First-principles data

Within WC, GeSiW (I4mm) is found to have a density of states within about 0.2 eV of the Fermi energy of 0.154 states/eV per atom and an average Fermi velocity of 4.937 10⁵ m/s.
Ga₂NiRh₃ (P3̄m1) (+2.25% shear strain between [0001] and [11-20]) was studied in vdW-DF-cx, where its density of states within about 0.2 eV of the Fermi energy equals 0.971 states/eV per atom, its spin polarisation of the electronic states near the Fermi level equals -27.09 % and its maximum local spin moment equals 0.471 μ_B.
L12 Rh₃V (-1.5% uniaxial strain along [111]) was studied in rev-vdW-DF2, where its density of states within about 0.2 eV of the Fermi energy equals 0.605 states/eV per atom, its average Fermi velocity equals 4.841 10⁵ m/s, its ΔE vs. the undeformed cell equals 4.829 meV per atom and its axial stress under uniaxial loading (tensile positive) equals -7.654 GPa.
RhW₄ (I4/m) was studied in MS0, where its density of states within about 0.2 eV of the Fermi energy equals 1.041 states/eV per atom.
Within DFT-HSE06, AgAlZr (I4mm) is found to have a density of states within about 0.2 eV of the Fermi energy of 0.335 states/eV per atom and an average Fermi velocity of 5.878 10⁵ m/s.
Sc4SiGeS2 (I-4m2) (on the lattice of Y4SiGeS2) was studied in DFT (LDA), where its density of states within about 0.2 eV of the Fermi energy equals 0.223 states/eV per atom.
Within DFT-PBEsol, AgBaSi (P6₃/mmc) (on the lattice of BaCuSi) is found to have a density of states within about 0.2 eV of the Fermi energy of 0.588 states/eV per atom, an orientationally averaged unscreened plasma frequency of 4.765 eV, an intraband plasma energy for polarisation parallel to the basal plane of 5.624 eV, a c-axis unscreened plasma energy of 2.208 eV, an orientationally averaged ρλ figure of merit of 14.30 10⁻¹⁶ Ω m² and a ρλ perpendicular to the c-axis of 10.88 10⁻¹⁶ Ω m².
Within DFT-PBEsol, As₂SSc₃ (Immm) (at 15 GPa) is found to have a density of states within about 0.2 eV of the Fermi energy of 0.261 states/eV per atom.
S₂Se₄WZr₂ (P3m1) was studied in DFT (LDA), where its density of states within about 0.2 eV of the Fermi energy equals 0.288 states/eV per atom.
CN₂Ta₂V₄ (C2) (on the lattice of Ta2Nb4CN2) was studied in DFT-PBEsol, where its density of states within about 0.2 eV of the Fermi energy equals 0.614 states/eV per atom.
Mo8FeW (P-1) was studied in PBEsol+SOC (remark: not the ground state), where its density of states within about 0.2 eV of the Fermi energy equals 0.703 states/eV per atom, its maximum local spin moment equals 2.357 μ_B and its largest absolute orbital contribution to an atom's magnetic moment equals 0.090 μ_B.
Si₂TiZr (P2₁/m) was studied in DFT (LDA), where its density of states within about 0.2 eV of the Fermi energy equals 0.308 states/eV per atom.
Pd₂Si₂Y (I4/mmm) was studied in DFT-r2SCAN, where its density of states within about 0.2 eV of the Fermi energy equals 0.458 states/eV per atom.
Within r2SCAN+SOC, full-Heusler Co₂GaHf is found to have a density of states within about 0.2 eV of the Fermi energy of 0.330 states/eV per atom, a maximum local spin moment of 0.755 μ_B and a largest absolute orbital contribution to an atom's magnetic moment of 0.020 μ_B.
Within SG4, Cu₃Ni₂ (C2/m) is found to have a density of states within about 0.2 eV of the Fermi energy of 0.775 states/eV per atom.
Sn4Si3C (P3m1) was studied in DFT-PBEsol, where its density of states within about 0.2 eV of the Fermi energy equals 0.148 states/eV per atom.
Within DFT-PBEsol, FePd₅ (P6̄2m) (remark: doubtful: two programs disagree under PBEsol) is found to have a density of states within about 0.2 eV of the Fermi energy of 0.774 states/eV per atom.
Within DFT-HSE06, SbSc₂Se (R3̄m) is found to have a density of states within about 0.2 eV of the Fermi energy of 0.393 states/eV per atom, an average Fermi velocity of 5.923 10⁵ m/s, an isotropic shear modulus μ (Hill approximation) of 48.52 GPa, a modulus of elasticity (Hill average) of 120.7 GPa, a C11 of 136.4 GPa and a C12 of 39.33 GPa.
Within DFT (LDA), Ta3Hg (Pm-3n) is found to have a density of states within about 0.2 eV of the Fermi energy of 1.552 states/eV per atom.
Lu₂O₂Pt (I4/mmm) (on the lattice of La2PtO2) was studied in DFT-HSE06, where its density of states within about 0.2 eV of the Fermi energy equals 0.070 states/eV per atom.
Within DFT (LDA), WIr (P4/mmm) is found to have a density of states within about 0.2 eV of the Fermi energy of 0.431 states/eV per atom, an average Fermi velocity of 8.112 10⁵ m/s, an orientationally averaged unscreened plasma frequency of 7.540 eV, an intraband plasma energy for polarisation parallel to the basal plane of 7.797 eV, a c-axis unscreened plasma energy of 6.998 eV and an orientationally averaged ρλ figure of merit of 7.765 10⁻¹⁶ Ω m².
AgRh (P3̄m1) (on the lattice of RhPd) was studied in LDA (VWN)+SOC, where its density of states within about 0.2 eV of the Fermi energy equals 1.047 states/eV per atom and its average Fermi velocity equals 3.434 10⁵ m/s.
Within AM05, MoRh₆Ta (P6̄m2) is found to have a density of states within about 0.2 eV of the Fermi energy of 0.713 states/eV per atom.
Cr₅Ti (C2/m) was studied in r2SCAN-L, where its density of states within about 0.2 eV of the Fermi energy equals 0.670 states/eV per atom.